Crystal & System & Method & Remark & Result \\
\hline
amorphous In-Ga-Zn-O (In:Ga:Zn = 10:1:1) & In atom (bonded to 5 O at 2.09 to 2.21 Å), pristine structure from quench run 7 & r2SCAN with semicore states & such values missed their lab check, which had only other elements; a learned potential made the glass; the sign means little, as η is near 1 & nuclear quadrupole interaction constant C_Q(¹¹⁵In) 92 MHz \\
amorphous-phase In2O3 & In atom (bonded to 5 O at 2.07 to 2.20 Å) (the higher in coupling of 2 such), pristine structure from quench run 6 & r2SCAN with semicore states & such values missed their lab check, which had only other elements; a learned potential made the glass & nuclear quadrupole interaction constant C_Q(¹¹⁵In) -200 MHz \\
amorphous In-Ga-Zn-O (In:Ga:Zn = 1:3:2) & In atom (bonded to 4 O; 3.70 Å from the defect) at an O vacancy holding one H (charge -1; as H on metal; the missing O was bonded to 2 Ga and 1 Zn; nearest metals Ga at 1.5 Å, Ga at 1.7 Å, Zn at 2.3 Å, Ga at 3.2 Å and Ga at 3.3 Å) & HSE06 on r2SCAN geometries & such values missed their lab check, which had only other elements; a learned potential made the glass; metals trap two of the electrons, and in HSE06 such forms are almost never as stable as charge +1 & nuclear quadrupole interaction constant C_Q(¹¹⁵In) -171 MHz \\
amorphous In-Ga mixed oxide with a molar In-to-Ga ratio of 2:1 & In atom (bonded to 6 O at 2.10 to 2.46 Å), pristine structure from quench run 6 & LAK on r2SCAN geometries & such values missed their lab check, which had only other elements; a learned potential made the glass & nuclear quadrupole interaction constant C_Q(¹¹⁵In) 243 MHz \\
amorphous In-Ga-Zn-O (In:Ga:Zn = 3:1:1) & In atom (bonded to 6 O at 2.11 to 2.41 Å), pristine structure from quench run 6 & LAK on r2SCAN geometries & such values missed their lab check, which had only other elements; a learned potential made the glass & nuclear quadrupole interaction constant C_Q(¹¹⁵In) -94 MHz \\
amorphous In-Ga-Zn-O (In:Ga:Zn = 1:1:2) & In atom (bonded to 4 O; to 5 O without the defect; 3.94 Å from the defect) at interstitial H (charge -1; as H on metal; nearest metals Ga at 1.6 Å, In at 2.2 Å, Zn at 2.6 Å, Zn at 2.7 Å and Ga at 3.6 Å) & LAK on r2SCAN geometries & such values missed their lab check, which had only other elements; a learned potential made the glass; usually not the lowest form at this charge; includes a lasting rearrangement of the glass & nuclear quadrupole interaction constant C_Q(¹¹⁵In) -287 MHz \\
amorphous In-Ga-Zn oxide (In:Ga:Zn = 2:1:1) & In atom (with a share of the trapped electrons; neighbours O at 2.13, 2.16, 2.24 and 2.28 Å; nearest metal Zn at 2.85 Å; 1.81 Å from the defect) at an O vacancy (charge 0; the missing O was bonded to 3 In and 1 Zn; nearest metals In at 1.8 Å, Zn at 2.1 Å, In at 2.3 Å, In at 2.3 Å and Ga at 3.3 Å) & HSE06 on r2SCAN geometries & such values missed their lab check, which had only other elements; a learned potential made the glass & nuclear quadrupole interaction constant C_Q(¹¹⁵In) -360 MHz; asymmetry η_Q of the quadrupole coupling tensor 0.43 \\
amorphous In-Zn mixed oxide with a molar In-to-Zn ratio of 2:1 & In atom (with a share of the trapped electrons; neighbours O at 2.20, 2.22, 2.23 and 2.40 Å; nearest metal In at 2.94 Å; 3.37 Å from the defect) at interstitial H (charge -1; as a hydroxyl; nearest metals In at 2.4 Å, In at 2.7 Å, In at 2.7 Å, In at 3.3 Å and In at 3.4 Å) & r2SCAN meta-GGA & such values missed their lab check, which had only other elements; a learned potential made the glass; it may ionize in a larger cell; metals trap two of the electrons, and in HSE06 such forms are almost never as stable as charge +1 & nuclear quadrupole interaction constant C_Q(¹¹⁵In) 215 MHz; asymmetry η_Q of the quadrupole coupling tensor 0.41 \\